r²SCAN+D3(BJ) predicts that zinc at the aluminum position in Al1 Cl1 S1 (space group P2_1/m, monoclinic) (1-in-8 replacement) has a lattice constant a of 5.326 Å, a lattice constant b of 3.656 Å, a lattice constant c of 7.370 Å, a mean distance from the doped site to its 4 nearest neighbours of 2.359 Å and a change in volume per atom of -0.973 %.
HSE predicts that a (010) slab of Ga2 Se1 Te2 (space group Cc, monoclinic) (14.0 Å thick film) has a surface energy of 0.45 J/m2.
PET-OMat-S (machine-learned potential) gives Co1 Ge2 Hf1 (space group P4/nmm, tetragonal) a formation energy of -0.49 eV/atom.
r²SCAN gives a (010) slab of Al1 Y6 Zn5 (space group Cmmm, orthorhombic) (7.5 Å thick film) a density of states within about 0.2 eV of the Fermi level of 0.758 states/eV per atom.
MACE-MPA-0 (machine-learned potential) predicts that Ba2 Mg5 Si3 (space group P4mm, tetragonal) has a volume of 25.5 Å³/atom.
r²SCAN gives B2 CoAl (space group Pm-3m) a volume of 11.2 Å³/atom.
MACE-MPA-0 (machine-learned potential) predicts that BaCuSe2 (space group P4/nmm) has a volume of 26.3 Å³/atom.
GGA-PBEsol predicts that a (110) slab of Pd1 Pt1 Te4 (space group C2/m, monoclinic) (11.9 Å thick film) has a density of states within about 0.2 eV of the Fermi level of 0.499 states/eV per atom.